According to r²SCAN, near-interface La_Si in an a-La2O3/a-SiO2 stack (distance to interface 1 = 6.1 Å, in a-SiO2, O coordination number 4) (remark: one site in one model; shallow levels aren't counted) has a stable charge state across the a-La2O3 band gap of -1 e.